DFT (r2SCAN) predicts that Zr₂N [P4₂/mnm, No. 136] has an unscreened Drude plasma frequency ħω_p of 3.98 eV, a lowest bare plasma energy over all polarisations of 3.17 eV, a lowest plasmon frequency of 14.59 eV, a solar absorptivity of the opaque material of 49 %, a visible light transmittance of a 10 nm film of 32 % and a width of the hyperbolic region of 0.00 eV.